DFT results

According to DFT (LDA), AlCuTi (space group No. 74) has a DOS near EF (about ±0.2 eV) of 1.064 states/eV per atom, a spin polarization ratio near the Fermi energy of -13.01 % and a largest single-site spin moment (m_max) of 0.479 μ_B.
According to DFT-PBEsol, Zr₂Ti₂O (space group No. 123) (+0.8% (110) biaxial strain) has a DOS near EF (about ±0.2 eV) of 1.081 states/eV per atom, a strain energy of 1.399 meV atom⁻¹ and a mean biaxial stress (tension positive) of 1.950 GPa.
At the DFT-PBEsol level, SnNi₄Si₃ (space group No. 35) shows a DOS near EF (about ±0.2 eV) of 0.290 states/eV per atom, a G_VRH of 62.24 GPa, an E_Hill of 166.0 GPa, a Poisson's ratio (Hill) of 0.334, a longitudinal wave speed cL in a polycrystal of 5.879 km s⁻¹ and a shear sound speed (polycrystalline) of 2.938 km s⁻¹.
At the DFT (LDA) level, LaCaSe₂ (space group No. 123) shows a DOS near EF (about ±0.2 eV) of 0.293 states/eV per atom, a mean Fermi speed of 8.292 10⁵ m/s, a G_VRH of 39.98 GPa, an E_Hill of 100.9 GPa, a stiffness matrix element C11 of 121.6 GPa and a stiffness matrix element C12 of 71.93 GPa.
At the MS2 level, MnNiGa2 (space group P4/mmm) shows a DOS near EF (about ±0.2 eV) of 0.362 states/eV per atom, a mean Fermi speed of 4.935 10⁵ m/s, a spin polarization ratio near the Fermi energy of -21.86 % and a largest single-site spin moment (m_max) of 2.437 μ_B.
According to DFT-PBEsol, CoFeIr₈ (space group No. 65) has a DOS near EF (about ±0.2 eV) of 1.017 states/eV per atom, a spin polarization ratio near the Fermi energy of 2.96 % and a largest single-site spin moment (m_max) of 2.248 μ_B.
According to hybrid DFT (HSE06), MnPdCoFe₃ (space group No. 156) has a DOS near EF (about ±0.2 eV) of 0.390 states/eV per atom, a spin polarization ratio near the Fermi energy of -48.57 % and a largest single-site spin moment (m_max) of 3.822 μ_B.
According to DFT (r2SCAN), AuNiSr₂ (space group No. 194) has a DOS near EF (about ±0.2 eV) of 0.734 states/eV per atom, a G_VRH of 10.35 GPa, an E_Hill of 27.66 GPa, a stiffness matrix element C11 of 64.33 GPa, a stiffness matrix element C12 of 35.13 GPa and a stiffness matrix element C13 of 11.28 GPa.